Cu2In4SbPTe4 (C222); PET-OMat-S (machine-learned potential); volume per atom 31.2 Å^3/atom
LaNiSb2 (P4/nmm), -0.5% biaxial strain in the (110) plane; r2SCAN; volume per atom 24.5 Å^3/atom
KAuH2 (#166); LDA (remark: doubtful: it relaxed to a cell whose proportions differ from the given one's by over 8%); volume per atom 18.1 Å^3/atom
AgCu2Bi (#59); N12 (remark: doubtful: it relaxed to a cell whose proportions differ from the given one's by over 8%); volume per atom 17.5 Å^3/atom
Nb2BSb (#194); r2SCAN+SOC; volume per atom 16.5 Å^3/atom
Nb2Pd (#129), under 2 GPa pressure; MS-B86bl; volume per atom 16.7 Å^3/atom
CaLa2InN (#123); PET-MAD-S 1.6 (machine-learned potential); volume per atom 25.9 Å^3/atom
Ba3MgO (#221); r2SCAN+D3(BJ); volume per atom 34.9 Å^3/atom